DFT results

KSbF6 (Fm-3m), (001) surface, 13.6 Å film | r²SCAN | ionization potential: 10.11 eV
YSI (Pmmn, orthorhombic) | r²SCAN+D3(BJ) | volume per atom: 34.2 Å³ per atom
AuCuSeS<sub>3</sub> (P2<sub>1</sub>/m, monoclinic), (001) surface plane, 7.6 Å thick layer | r²SCAN | ionization potential: 5.22 eV
La<sub>3</sub>Pt<sub>2</sub>Si<sub>4</sub> (lanthanum platinum silicide) (C2/m, monoclinic), neutral lanthanum vacancy (site 1 of 2), supercell size: 27 atoms | r²SCAN | DOS near E<sub>F</sub> (about ±0.4 eV): 0.537 states/eV per atom
intermetallic RuRhCoAl (P3m1, trigonal), neutral aluminum antisite on the rhodium site, supercell size: 36 atoms | r²SCAN | DOS near E<sub>F</sub> (about ±0.4 eV): 0.677 states/eV per atom | spin polarization near the Fermi level: -19.20 % | maximum spin magnetic moment on a single atom: 2.132 Bohr magnetons
intermetallic Au<sub>4</sub>InSn<sub>2</sub> (Pbam, orthorhombic), mercury dopant on an indium site, site fraction 1/4 | r²SCAN+rVV10 | substitution energy: 0.57 eV
Pb5CdSe3Te3 (Pmm2), neutral Pb vacancy (site 5 of 5), 24-atom cell, from the pure elements | LDA (remark: doubtful: it includes the strain energy of another functional's geometry) | formation energy: 1.94 eV
ilmenite-type ZnSiO3 (R-3), W substituting for Si, 1 in 8 | LC-ωPBE (remark: doubtful: the result may have an error that comes from the set-up or the analysis) | maximum spin magnetic moment on a single atom: 1.104 Bohr magnetons
MgSnBi2(110) surface (I-42d), 11.9-Å-thick slab | HSEsol | EA: 4.21 eV
Sr<sub>2</sub>RhAuC (strontium rhodium gold carbide) (P4/mmm, tetragonal) | HISS+SOC | computed VBM–CBM gap: 0.00 eV
intermetallic Pt<sub>2</sub>PdNi<sub>3</sub> (P3m1, trigonal) | PBEsol+DMFT | computed VBM–CBM gap: 0.00 eV
KAs (potassium arsenide) (P2<sub>1</sub>2<sub>1</sub>2<sub>1</sub>, orthorhombic) | r²SCAN | computed E<sub>g</sub> (direct): 0.994 eV